DFT results

We ran r2SCAN+rVV10 on the reaction Ru(tmm)(CO)3 → Ru(tmm)(CO)2* + CO (Ru(tmm)(CO)3 = tricarbonyl(trimethylenemethane)ruthenium) at a full inhibitor layer of 1,3-diisopropylimidazol-2-ylidene (bound by IiPr + H* → C9H17N2*; 0.7 per nm²) on amorphous SiO2 with 4.1 OH per nm² (1.45 nm² cell) (remark: not checked against measurements; an unconfirmed saddle; one patch of a glass that a learned potential made; the slab has a lower form) and found that its energy of the transition state with respect to the separated reactants is 1.08 eV, its ETS − EIS, with the adsorbed state as initial state (IS) is 1.75 eV and its transition-state destabilization by the inhibitor (positive if raised), inhibited minus uninhibited surface at their respective best sites is 0.04 eV.
When the reaction [C7H17NO2Si]H* + Hf(NMe2)4 → [C7H17NO2Si]Hf(NMe2)3* + HNMe2 (Hf(NMe2)4 = tetrakis(dimethylamido)hafnium) at a full inhibitor layer of (3-aminopropyl)triethoxysilane (bound by APTES + H* → SiC7H18NO2* + C2H6O; 1.7 per nm²), less one molecule per cell, on a-HfO2 with a surface OH coverage of 6.7 per nm² (1.19 nm² supercell) is calculated with r2SCAN+rVV10 (remark: not checked against measurements; one patch of a glass that a learned potential made; the reference layer relaxed to a lower form), the energy of the transition state with respect to the separated reactants is 0.24 eV, the ETS − EIS, with the adsorbed state as initial state (IS) is 1.70 eV, the ΔEr for forming the adsorbed products from the non-interacting reactants is -0.65 eV and the ΔEr for non-interacting reactants going to non-interacting products is -0.08 eV.
We ran r2SCAN+rVV10 on the reaction [C6H5N]H* + Mo(NMe2)4 → [C6H5N]Mo(NMe2)3* + HNMe2 (Mo(NMe2)4 = tetrakis(dimethylamido)molybdenum) at a full inhibitor layer of aniline (bound by aniline → C6H6N* + ½ H2; 2.7 per nm²), less one molecule per cell, on W(110) (clean surface) (1.48 nm² supercell) and found that its qB(reacting H, TS) from Bader charge analysis is 0.47 e and its qB(reacting Mo, TS) from Bader charge analysis is 1.97 e.
We ran r2SCAN+rVV10 on the reaction HfCl4 → HfCl3* + Cl* at a full inhibitor layer of (dimethylamino)trimethylsilane (bound by SiMe3(NMe2) → SiC5H14N* + ½ H2; 2.0 per nm²), less one molecule per cell, on β-Mo2N-type W2N(001), tetragonal, bare (1.46 nm² supercell) (remark: its electronic state is in doubt; the slab has a lower form) and found that its qB(reacting Hf, TS) from Bader charge analysis is 1.88 e and its qB(reacting Cl, TS) from Bader charge analysis is -0.67 e.
We ran optB88-vdW//r2SCAN+rVV10 on tetrakis(dimethylamido)hafnium adsorbed on a full inhibitor layer of aniline (bound by aniline → C6H6N* + ½ H2; 3.9 per nm²), less one molecule per cell, on bare cubic TaN(100), distorted (1.54 nm² cell) (remark: not checked against measurements; its electronic state is in doubt; the ideal slab's distortion is peculiar to this cell) and found that its molecular adsorption energy (negative if bound) is -1.25 eV.
When the reaction [C4H9S]* + ZrCp(NMe2)3 → NMe2* + [C4H9S]Zr(C5H5)(NMe2)2 (ZrCp(NMe2)3 = (cyclopentadienyl)tris(dimethylamido)zirconium) at a full inhibitor layer of butanethiol (bound by BuSH → C4H9S* + ½ H2; 5.6 per nm²), less one molecule per cell, on clean TiN(100) (1.78 nm² slab cell, gas phase at 10 Pa) is calculated with transition-state theory on optB88-vdW//r2SCAN+rVV10 (remark: not checked against measurements; from a constrained structure, not a true saddle; its electronic state is in doubt; the reference layer relaxed to a lower form; with estimated vibrations), the Ea(from adsorbed state, 250 °C) in the Arrhenius rate law is 4.84 eV and the log k (base 10, k in s⁻¹) for the surface reaction from the adsorbed state at 250 °C is -38.5.
We ran rev-vdW-DF2//r2SCAN+rVV10 on tricarbonyl(trimethylenemethane)ruthenium adsorbed on a full inhibitor layer of butanal (bound by butanal → C4H7O* + ½ H2; 5.4 per nm²), less one molecule per cell, on Pt(111) (clean surface) (1.67 nm² supercell) (remark: not checked against measurements; the reference layer relaxed to a lower form) and found that its molecular adsorption energy (negative if bound) is -0.38 eV.
We ran r2SCAN+rVV10 on the reaction RuCpEt(CO)2 → C9H9O2Ru* + H* (by C-H scission; RuCpEt(CO)2 = dicarbonyl(cyclopentadienyl)(ethyl)ruthenium) on Co(0001) (clean surface) (0.84 nm² supercell) and found that its qB(reacting Co, TS) from Bader charge analysis is 0.26 e, its qB(reacting C, TS) from Bader charge analysis is -0.30 e and its qB(reacting H, TS) from Bader charge analysis is -0.16 e.
When the reaction Hf(NMe2)4 → Hf(NMe2)3* + NMe2* (Hf(NMe2)4 = tetrakis(dimethylamido)hafnium) at a full inhibitor layer of isopropanol (bound by iPrOH → C3H7O* + ½ H2; 3.4 per nm²), less one molecule per cell, on bare Cu(111) (1.48 nm² cell, gas at 10 Pa) is calculated with transition-state theory on rev-vdW-DF2//r2SCAN+rVV10 (remark: not checked against measurements; an unconfirmed saddle; the inhibitors move aside, over an unknown barrier; the product can fall back, so it assumes a further step that takes 1 s; with estimated vibrations), the log10(r_net / s⁻¹) per site at 150 °C, competing reactions neglected is -26.9, the log10(r_net / s⁻¹) per site at 250 °C, competing reactions neglected is -25.3 and the log10(r_net / s⁻¹) per site at 350 °C, competing reactions neglected is -24.2.
When bis(ethylcyclopentadienyl)ruthenium adsorbed on a full inhibitor layer of 3-hexyne (bound by hexyne + H* → C6H11*; 2.8 per nm²), less one molecule per cell, on Cu2O(100) with a bridging OH density of 5.6 nm⁻², as a model of the native oxide on Cu (1.43 nm² supercell) is calculated with transition-state theory on r2SCAN+rVV10 (remark: not checked against measurements; with estimated vibrations), the Arrhenius parameter Ea of molecular desorption at 250 °C is 0.98 eV, the log10 of the pre-exponential factor for molecular desorption in s⁻¹ at 250 °C is 18.2, the decadic logarithm of the molecular desorption rate constant in s⁻¹ at 150 °C is 6.6, the decadic logarithm of the molecular desorption rate constant in s⁻¹ at 250 °C is 8.8 and the decadic logarithm of the molecular desorption rate constant in s⁻¹ at 350 °C is 10.3.
We ran r2SCAN+rVV10 on the reaction N-H* + Hf(MeCp)2Me(OMe) → N-Hf(MeCp)2Me* + MeOH (Hf(MeCp)2Me(OMe) = methoxo(methyl)bis(methylcyclopentadienyl)hafnium) on amorphous Si3N4 with 4.3 F and 4.3 NH per nm² (1.16 nm² cell) (remark: one patch of a glass that a learned potential made; the slab has a lower form) and found that its qB(reacting N, TS) from Bader charge analysis is -2.16 e, its qB(reacting H, TS) from Bader charge analysis is 0.57 e, its qB(reacting Hf, TS) from Bader charge analysis is 2.27 e and its qB(reacting O, TS) from Bader charge analysis is -1.25 e.
We ran HSE06-D3(BJ)//r2SCAN+rVV10 on the reaction O-H* + Ru(dmbd)(CO)3 → O-Ru(CO)3(dmbd·H)* (Ru(dmbd)(CO)3 = tricarbonyl(2,3-dimethylbutadiene)ruthenium) on amorphous Si2N2O (1.7 NH2/nm², 3.4 OH/nm², 3.4 NH/nm²) (1.18 nm² supercell) (remark: r2SCAN+rVV10 missed its lab check on barriers; its edge-sharing tetrahedra may be unusually reactive; one patch of a glass that a learned potential made; the slab has a lower form) and found that its ETS − EIS, with the adsorbed state as initial state (IS) is 2.10 eV and its energy of the transition state with respect to the separated reactants is 1.22 eV.
We ran rev-vdW-DF2//r2SCAN+rVV10 on the reaction [C6H6N]* + MoCl5 → Cl* + [C6H6N]MoCl4 at a full inhibitor layer of aniline (bound by aniline + OH* → C6H6N* + H2O; 4.9 per nm²), less one molecule per cell, on hydroxylated wurtzite ZnO(0001), with 5.6 bridging OH per nm² (1.44 nm² cell) (remark: not checked against measurements; other bonds change too; the polar slab has an unscreened field; the reference layer relaxed to a lower form) and found that its ΔEr for non-interacting reactants going to non-interacting products is -0.37 eV.
When the reaction Mo(NMe2)3* + H2 → MoH(NMe2)2* + HNMe2 on AlN(0001), with NH2 on three in four of the top Al atoms and NH3 on the rest, carrying the product of N-H* + Mo(NMe2)4 → N-Mo(NMe2)3* + HNMe2 (1.00 nm² supercell) is calculated with HSE06-D3(BJ)//r2SCAN+rVV10 (remark: not checked against measurements; the gaseous product is hardly bound there; the polar slab has an unscreened field; the precursor's own reaction is doubtful; the reference surface relaxed to a lower form), the ΔEr for forming the adsorbed products from the non-interacting reactants is 0.42 eV.
We ran transition-state theory on optB88-vdW//r2SCAN+rVV10 on MoO2Cl2 adsorbed on a full inhibitor layer of (dimethylamino)dimethyl(octyl)silane (bound by SiMe2(nOct)(NMe2) + H* → SiC10H23* + C2H7N; 2.7 per nm²) on a-Al2O3 with a surface OH coverage of 7.2 per nm² (1.11 nm² supercell) (remark: not checked against measurements; one patch of a glass that a learned potential made; the slab has a lower form; with estimated vibrations) and found that its Arrhenius parameter Ea of molecular desorption at 400 °C is 0.67 eV, its decadic logarithm of the molecular desorption rate constant in s⁻¹ at 250 °C is 9.9, its decadic logarithm of the molecular desorption rate constant in s⁻¹ at 400 °C is 11.4 and its decadic logarithm of the molecular desorption rate constant in s⁻¹ at 550 °C is 12.3.
When the reaction Si3H8 → SiH(SiH3)2* + H* on Si0.5Ge0.5(100)-(2×1):Cl (1 Cl per dimer atom) (1.22 nm² supercell) is calculated with ωB97M-V//r2SCAN+rVV10 (remark: not checked against measurements; one random arrangement of the alloy), the ΔEr for forming the adsorbed products from the non-interacting reactants is 0.01 eV.